α-cristobalite SiO2(101) with 4.9 single silanols per nm², surface O atom (bonded to Si, and to Mg of the adsorbate; accepting an H bond from O; 0.4 Å below the adsorbate-free surface's top heavy atom) beside the adsorbed product of the step O-H* + MgCp2 → O-Mg(C5H5)* + CpH, coverage 0.61 per nm² | PBEsol ΔSCF on r2SCAN+rVV10 geometries (remark: its lab check passed, but had no case like this; the product may have lower forms) | O 1s core-level binding energy (CLBE, from the surface's pre-adsorption vacuum level, aligned to one measured peak) 536.23 eV | ΔBE(O 1s) vs. the substrate peak -1.71 eV
pristine am-Al2O3 surface, surface O atom (bonded to 2 Al, and to Si of the adsorbate; 0.1 Å above the adsorbate-free surface's top heavy atom) beside reacted SiH4 (split into SiH3 (on O) and H (on Al)), surface coverage 0.90 nm⁻² | PBEsol ΔSCF on r2SCAN+rVV10 geometries (remark: its lab check passed, but had no case like this; one small patch, and a learned potential made the glass; other products may be lower) | O 1s core-level binding energy (CLBE, from the surface's pre-adsorption vacuum level, aligned to one measured peak) 537.99 eV | ΔBE(O 1s) vs. the substrate peak 1.10 eV
fluorinated (-111) surface of monoclinic HfO2 with 18.3 F atoms per nm², O atom (bonded to H and C; donating an H bond to F) of intact adsorbed HCOOH, surface coverage 0.76 nm⁻² | r2SCAN ΔSCF on r2SCAN+rVV10 geometries (remark: its lab check passed, but had no case like this; the surface is metastable, as it has a lower form; a bond of the surface opens) | O 1s core-level binding energy (CLBE, from the surface's pre-adsorption vacuum level, aligned to one measured peak) 540.98 eV | ΔBE(O 1s) vs. the substrate peak 3.14 eV | O 1s initial-state shift vs. the substrate line 1.34 eV | final-state relaxation term in BE(O 1s) − BE(substrate O 1s) 1.80 eV